DFT results

| Crystal | System | Theory | Mean distance from Si to 3 N neighbours (for the defect's Si) [Å] | Net spin moment [μB] |
|---|---|---|---|---|
| wurtzite aluminium nitride | Si_Al–Ti_Al pair, q = 0, point group C1 | r²SCAN | 1.760 | 2 |